First-principles data

Mn3Pt12Ga (P4/mmm); MACE-MPA-0 (machine-learned potential); elastic constant C44 102.0 GPa; Poisson's ratio (Hill average) 0.341
tetragonal Sc4HfCu5 (P4/mmm, no. 123); PET-OMAD-S (machine-learned potential); elastic constant C44 53.28 GPa; Poisson's ratio (Hill average) 0.318; longitudinal speed of sound in a polycrystal 4.659 km/s; transverse speed of sound in a polycrystal 2.406 km/s; elastic Debye temperature 314.9 K
CaYRh4Sn2 (P-6m2); PET-OMat-S (machine-learned potential); elastic constant C44 32.61 GPa; Poisson's ratio (Hill average) 0.308; longitudinal speed of sound in a polycrystal 4.051 km/s; transverse speed of sound in a polycrystal 2.134 km/s; elastic Debye temperature 260.9 K
Rh4PdPt3O8 (R-3m); MACE-MPA-0 (machine-learned potential); elastic constant C44 49.88 GPa; highest zone-centre vibration of the computed cell 527.3 cm⁻¹; energy of mixing from RhPdO2 and RhPtO2 in the R-3m structure 15.43 meV/atom; Poisson's ratio (Hill average) 0.377; longitudinal speed of sound in a polycrystal 4.447 km/s; transverse speed of sound in a polycrystal 1.978 km/s
rhombohedral Ti4Ru (R-3m, no. 166); PET-OMat-S (machine-learned potential); elastic constant C44 49.85 GPa; Poisson's ratio (Hill average) 0.316; longitudinal speed of sound in a polycrystal 5.832 km/s; transverse speed of sound in a polycrystal 3.025 km/s; elastic Debye temperature 399.2 K
tetragonal ZrPd2Zn2 (P4/mbm, no. 127); DFT-PBEsol; elastic constant C44 59.79 GPa; Poisson's ratio (Hill average) 0.335; longitudinal speed of sound in a polycrystal 4.937 km/s; transverse speed of sound in a polycrystal 2.462 km/s; elastic Debye temperature 330.8 K
tetragonal BeZnSn2As4 (I-4, no. 82); PET-MAD-S 1.6 (machine-learned potential); elastic constant C44 49.03 GPa; Poisson's ratio (Hill average) 0.243; longitudinal speed of sound in a polycrystal 4.549 km/s; transverse speed of sound in a polycrystal 2.649 km/s; elastic Debye temperature 304.3 K
ScIn3C2S2 (R-3m); PET-OMat-S (machine-learned potential); elastic constant C44 48.42 GPa; highest zone-centre vibration of the computed cell 497.4 cm⁻¹; energy of mixing from Sc2CS and In2CS in the R-3m structure 31.27 meV/atom; Poisson's ratio (Hill average) 0.260; longitudinal speed of sound in a polycrystal 5.553 km/s; transverse speed of sound in a polycrystal 3.163 km/s
trigonal MgLaPd2Ge2 (P-3m1, no. 164); SevenNet-l3i5 (machine-learned potential); elastic constant C44 25.97 GPa; Poisson's ratio (Hill average) 0.379; longitudinal speed of sound in a polycrystal 4.050 km/s; transverse speed of sound in a polycrystal 1.789 km/s; elastic Debye temperature 222.8 K
rhombohedral BiI3 (R-3); HSE06+D3(BJ); elastic constant C44 8.05 GPa; Poisson's ratio (Hill average) 0.261
trigonal ZrW2O8 (zirconium tungstate) (P-3m1, no. 164); PET-OMat-S+D3(BJ) (machine-learned potential) (remark: doubtful: the cell is unstable against strain in DFT); elastic constant C44 7.96 GPa; Poisson's ratio (Hill average) 0.407
rhombohedral Sr2CaAs2O8 (R-3m, no. 166); MACE-MPA-0 (machine-learned potential); elastic constant C44 22.95 GPa; highest zone-centre vibration of the computed cell 871.6 cm⁻¹; Poisson's ratio (Hill average) 0.329; longitudinal speed of sound in a polycrystal 5.479 km/s; transverse speed of sound in a polycrystal 2.767 km/s; elastic Debye temperature 381.9 K
hexagonal Pd6SiSb2 (P-62m, no. 189); MACE-MPA-0 (machine-learned potential); elastic constant C44 35.03 GPa; Poisson's ratio (Hill average) 0.389; longitudinal speed of sound in a polycrystal 4.165 km/s; transverse speed of sound in a polycrystal 1.778 km/s; elastic Debye temperature 234.8 K
Sc5PtIn4 (P4/mmm); PET-OMat-S (machine-learned potential); elastic constant C44 53.47 GPa; Poisson's ratio (Hill average) 0.274; longitudinal speed of sound in a polycrystal 4.317 km/s; transverse speed of sound in a polycrystal 2.409 km/s; elastic Debye temperature 285.9 K
AuAgIn4 (P4/mmm); PET-MAD-S 1.6 (machine-learned potential); elastic constant C44 16.02 GPa; Poisson's ratio (Hill average) 0.403; longitudinal speed of sound in a polycrystal 2.847 km/s; transverse speed of sound in a polycrystal 1.149 km/s; elastic Debye temperature 134.2 K
FeRh2Ge (I4/mmm); MACE-MPA-0 (machine-learned potential); elastic constant C44 85.81 GPa; Poisson's ratio (Hill average) 0.348; longitudinal speed of sound in a polycrystal 5.442 km/s; transverse speed of sound in a polycrystal 2.629 km/s; elastic Debye temperature 366.9 K
MoNiCu (P-6m2); EAM (force field); elastic constant C44 23.63 GPa; Poisson's ratio (Hill average) 0.340; longitudinal speed of sound in a polycrystal 4.562 km/s; transverse speed of sound in a polycrystal 2.244 km/s; elastic Debye temperature 314.8 K
trigonal CsRbPtC2 (P3m1, no. 156); MACE-MPA-0 (machine-learned potential); elastic constant C44 3.07 GPa; Poisson's ratio (Hill average) 0.332
tetragonal Cu2NiAlTe4 (I-42m, no. 121); PET-OMat-S (machine-learned potential); elastic constant C44 10.53 GPa; highest zone-centre vibration of the computed cell 278.6 cm⁻¹; energy of mixing from Cu3AlTe4 and Ni3AlTe4 in the I-42m structure 4.543 meV/atom; Poisson's ratio (Hill average) 0.431; longitudinal speed of sound in a polycrystal 3.362 km/s; transverse speed of sound in a polycrystal 1.169 km/s
Y4PdCu2Zn (R-3m); SevenNet-l3i5 (machine-learned potential); elastic constant C44 20.92 GPa; Poisson's ratio (Hill average) 0.364; longitudinal speed of sound in a polycrystal 3.950 km/s; transverse speed of sound in a polycrystal 1.826 km/s; elastic Debye temperature 219.3 K
tetragonal CaRhPtGa2 (P4/nmm, no. 129); DFT-PBEsol; elastic constant C44 27.38 GPa; Poisson's ratio (Hill average) 0.386; longitudinal speed of sound in a polycrystal 4.245 km/s; transverse speed of sound in a polycrystal 1.828 km/s; elastic Debye temperature 233.3 K
Co4Pt4Ni (I4/mmm); EAM (force field); elastic constant C44 88.70 GPa; Poisson's ratio (Hill average) 0.376; longitudinal speed of sound in a polycrystal 4.374 km/s; transverse speed of sound in a polycrystal 1.952 km/s; elastic Debye temperature 281.8 K
rhombohedral MgLaSc2Pd4 (R-3m, no. 166); PET-OMAD-S (machine-learned potential); elastic constant C44 27.57 GPa; Poisson's ratio (Hill average) 0.355; longitudinal speed of sound in a polycrystal 4.008 km/s; transverse speed of sound in a polycrystal 1.899 km/s; elastic Debye temperature 237.9 K
In3Al2PSb4 (R3m); PET-MAD-S 1.6 (machine-learned potential); elastic constant C44 20.16 GPa; Poisson's ratio (Hill average) 0.293; Vickers hardness (empirical estimate) 3.530 GPa; longitudinal speed of sound in a polycrystal 4.015 km/s; transverse speed of sound in a polycrystal 2.173 km/s; elastic Debye temperature 230.5 K
MgPbS2 (R-3m); PET-OMat-S (machine-learned potential); elastic constant C44 40.54 GPa; Poisson's ratio (Hill average) 0.273; longitudinal speed of sound in a polycrystal 4.394 km/s; transverse speed of sound in a polycrystal 2.458 km/s; elastic Debye temperature 289.3 K
ZrNbGa (I4/mmm); SevenNet-0 (machine-learned potential); elastic constant C44 24.88 GPa; Poisson's ratio (Hill average) 0.429
orthorhombic ordered Hf0.5Zr0.5Ag (Cmm2, no. 35); PET-OMat-S (machine-learned potential); elastic constant C44 72.73 GPa; Poisson's ratio (Hill average) 0.304; longitudinal speed of sound in a polycrystal 4.083 km/s; transverse speed of sound in a polycrystal 2.168 km/s; elastic Debye temperature 265.9 K
rhombohedral Ti2NbMoC4 (R-3m, no. 166); PET-OMAD-S (machine-learned potential); elastic constant C44 180.3 GPa; Poisson's ratio (Hill average) 0.254; longitudinal speed of sound in a polycrystal 8.402 km/s; transverse speed of sound in a polycrystal 4.826 km/s; elastic Debye temperature 735.5 K
chalcopyrite magnesium silicon arsenide; DFT-r2SCAN; elastic constant C44 47.81 GPa; Poisson's ratio (Hill average) 0.289; longitudinal speed of sound in a polycrystal 5.529 km/s; transverse speed of sound in a polycrystal 3.012 km/s; elastic Debye temperature 349.9 K
CsCrVCl6 (P312); DFT-PBEsol; elastic constant C44 6.70 GPa; largest spin moment on one atom 3.030 μB; Poisson's ratio (Hill average) 0.311; longitudinal speed of sound in a polycrystal 3.441 km/s; transverse speed of sound in a polycrystal 1.802 km/s; elastic Debye temperature 195.9 K
rhombohedral HfSnS2 (R-3m, no. 166); PET-MAD-S 1.6 (machine-learned potential); elastic constant C44 9.10 GPa; Poisson's ratio (Hill average) 0.293
Hf2NbGe (P4/mmm); MACE-MPA-0 (machine-learned potential); elastic constant C44 69.39 GPa; Poisson's ratio (Hill average) 0.331; longitudinal speed of sound in a polycrystal 4.418 km/s; transverse speed of sound in a polycrystal 2.222 km/s; elastic Debye temperature 278.1 K